DFT results

Mg2WO5 (Cmcm) was studied in r2SCAN, where its second-order elastic constant C44 equals 62.7 GPa, its second-order elastic constant C55 equals 81.2 GPa and its second-order elastic constant C66 equals 29.0 GPa.